Computed values

formula & space group & theory & result \\
\hline
Hf5In2Al & I4/mmm, no. 139 & DFT-r2SCAN & hafnium 5d density of states at the Fermi energy per eV per hafnium atom 0.96; indium 5s density of states at the Fermi energy per eV per indium atom 0.029; indium 5p density of states at the Fermi energy per eV per indium atom 0.37; aluminum 3p density of states at the Fermi energy per eV per aluminum atom 0.40 \\
Y3Mn2Ge7 & Cmmm, no. 65 & DFT-r2SCAN & yttrium 4d density of states at the Fermi energy per eV per yttrium atom 0.44; manganese 3d density of states at the Fermi energy per eV per manganese atom 0.73; germanium 4s density of states at the Fermi energy per eV per germanium atom 0.052; germanium 4p density of states at the Fermi energy per eV per germanium atom 0.25 \\
Pd2In3 & P-3m1, no. 164 & DFT-r2SCAN & palladium 4d density of states at the Fermi energy per eV per palladium atom 0.17; indium 5s density of states at the Fermi energy per eV per indium atom 0.056; indium 5p density of states at the Fermi energy per eV per indium atom 0.25 \\
Pd8GaSb2 & Immm, no. 71 & DFT-r2SCAN & palladium 4d density of states at the Fermi energy per eV per palladium atom 0.21; gallium 4s density of states at the Fermi energy per eV per gallium atom 0.061; gallium 4p density of states at the Fermi energy per eV per gallium atom 0.30; antimony 5s density of states at the Fermi energy per eV per antimony atom 0.060; antimony 5p density of states at the Fermi energy per eV per antimony atom 0.38 \\
LuMn2Si2 & I4/mmm, no. 139 & DFT-r2SCAN & lutetium 5d density of states at the Fermi energy per eV per lutetium atom 0.29; lutetium 4f density of states at the Fermi energy per eV per lutetium atom 0.003; manganese 3d density of states at the Fermi energy per eV per manganese atom 0.59; silicon 3p density of states at the Fermi energy per eV per silicon atom 0.10 \\
Y2NiRu3 & R-3m, no. 166 & DFT-r2SCAN & yttrium 4d density of states at the Fermi energy per eV per yttrium atom 0.22; nickel 3d density of states at the Fermi energy per eV per nickel atom 0.21; ruthenium 4d density of states at the Fermi energy per eV per ruthenium atom 0.67 \\
MgSn3 & P6_3/mmc, no. 194 & DFT-r2SCAN & tin 5s density of states at the Fermi energy per eV per tin atom 0.092; tin 5p density of states at the Fermi energy per eV per tin atom 0.45 \\
Sc8RuSn2 & Immm, no. 71 & DFT-r2SCAN & scandium 3d density of states at the Fermi energy per eV per scandium atom 0.85; ruthenium 4d density of states at the Fermi energy per eV per ruthenium atom 0.20; tin 5s density of states at the Fermi energy per eV per tin atom 0.009; tin 5p density of states at the Fermi energy per eV per tin atom 0.12 \\
Tl3Mn2HfTe6 & C2/m, no. 12 & r²SCAN+rVV10 & thallium 6s density of states at the Fermi energy per eV per thallium atom 0.099; thallium 6p density of states at the Fermi energy per eV per thallium atom 0.067; manganese 3d density of states at the Fermi energy per eV per manganese atom 0.19; hafnium 5d density of states at the Fermi energy per eV per hafnium atom 0.19; tellurium 5s density of states at the Fermi energy per eV per tellurium atom 0.006; tellurium 5p density of states at the Fermi energy per eV per tellurium atom 0.40 \\
Y6Sn5 & Ibam, no. 72 & DFT-r2SCAN & yttrium 4d density of states at the Fermi energy per eV per yttrium atom 0.69; tin 5s density of states at the Fermi energy per eV per tin atom 0.017; tin 5p density of states at the Fermi energy per eV per tin atom 0.37 \\
Ag2PbCl6 & C2/c, no. 15 & r²SCAN+rVV10 & silver 4d density of states at the Fermi energy per eV per silver atom 0.19; lead 6s density of states at the Fermi energy per eV per lead atom 0.008; lead 6p density of states at the Fermi energy per eV per lead atom 0.008; chlorine 3p density of states at the Fermi energy per eV per chlorine atom 0.13 \\
Y5Ir2Ag2 & Cmce, no. 64 & DFT-r2SCAN & yttrium 4d density of states at the Fermi energy per eV per yttrium atom 1.05; iridium 5d density of states at the Fermi energy per eV per iridium atom 0.27; silver 4d density of states at the Fermi energy per eV per silver atom 0.052 \\
Ca2Rh2Ge & Fdd2, no. 43 & DFT-r2SCAN & calcium 3d density of states at the Fermi energy per eV per calcium atom 0.18; rhodium 4d density of states at the Fermi energy per eV per rhodium atom 0.38; germanium 4s density of states at the Fermi energy per eV per germanium atom 0.037; germanium 4p density of states at the Fermi energy per eV per germanium atom 0.46 \\
Sr2ZnTaO6 & P2_1/c, no. 14 & DFT-r2SCAN & strontium 4d density of states at the Fermi energy per eV per strontium atom 0.018; zinc 3d density of states at the Fermi energy per eV per zinc atom 0.25; tantalum 5d density of states at the Fermi energy per eV per tantalum atom 0.028; oxygen 2p density of states at the Fermi energy per eV per oxygen atom 0.47 \\
PtIrO4 & Cmmm, no. 65 & DFT-r2SCAN & platinum 5d density of states at the Fermi energy per eV per platinum atom 0.41; iridium 5d density of states at the Fermi energy per eV per iridium atom 0.70; oxygen 2p density of states at the Fermi energy per eV per oxygen atom 0.17 \\
YMn4B4 & P2/c, no. 13 & DFT-r2SCAN & yttrium 4d density of states at the Fermi energy per eV per yttrium atom 0.22; manganese 3d density of states at the Fermi energy per eV per manganese atom 0.57; boron 2p density of states at the Fermi energy per eV per boron atom 0.090 \\
Cu3Ag3Zn2 & Amm2, no. 38 & DFT-r2SCAN & copper 3d density of states at the Fermi energy per eV per copper atom 0.079; silver 4d density of states at the Fermi energy per eV per silver atom 0.037; zinc 3d density of states at the Fermi energy per eV per zinc atom 0.005 \\
KNa6Au4 & P-6m2, no. 187 & DFT-r2SCAN & gold 5d density of states at the Fermi energy per eV per gold atom 0.030 \\
Mn3FeIr12 & P4/mmm, no. 123 & DFT-r2SCAN & manganese 3d density of states at the Fermi energy per eV per manganese atom 0.55; iron 3d density of states at the Fermi energy per eV per iron atom 0.43; iridium 5d density of states at the Fermi energy per eV per iridium atom 0.92 \\
CaAu2Zn2 & P4/nmm, no. 129 & DFT-r2SCAN & calcium 3d density of states at the Fermi energy per eV per calcium atom 0.45; gold 5d density of states at the Fermi energy per eV per gold atom 0.058; zinc 3d density of states at the Fermi energy per eV per zinc atom 0.005 \\
Mn5FeRh6 & Immm, no. 71 & DFT-r2SCAN & manganese 3d density of states at the Fermi energy per eV per manganese atom 0.29; iron 3d density of states at the Fermi energy per eV per iron atom 0.17; rhodium 4d density of states at the Fermi energy per eV per rhodium atom 0.53 \\
Y3Cu2Ga9 & Immm, no. 71 & DFT-r2SCAN & yttrium 4d density of states at the Fermi energy per eV per yttrium atom 0.76; copper 3d density of states at the Fermi energy per eV per copper atom 0.13; gallium 4s density of states at the Fermi energy per eV per gallium atom 0.063; gallium 4p density of states at the Fermi energy per eV per gallium atom 0.20 \\
WPt8 & I4/mmm, no. 139 & DFT-r2SCAN & tungsten 5d density of states at the Fermi energy per eV per tungsten atom 0.54; platinum 5d density of states at the Fermi energy per eV per platinum atom 0.82 \\
Ca2Al3Ge & Pmm2, no. 25 & DFT-r2SCAN & calcium 3d density of states at the Fermi energy per eV per calcium atom 0.43; aluminum 3p density of states at the Fermi energy per eV per aluminum atom 0.35; germanium 4s density of states at the Fermi energy per eV per germanium atom 0.031; germanium 4p density of states at the Fermi energy per eV per germanium atom 0.17 \\